glassy InGaZnO₄, reaction In-O + NH3 → In-NH2 + H-O of one molecule with one In-O bond, at one 2.09 Å bond picked for a low transition state, with the attacked In bonded to 5 O, and the leaving O to 1 Zn and 2 In at angles of 93° and 132° to the bond, with the molecule beside it, before it reacts / r2SCAN+rVV10 (remark: a learned potential made the glass; other bonds change too) / distance from the attacked In to the leaving O: 5.12 Å / distance from the attacked In to the molecule's N: 2.21 Å / distance from the molecule's N to the transferred H: 1.02 Å / distance from the leaving O to the transferred H: 2.94 Å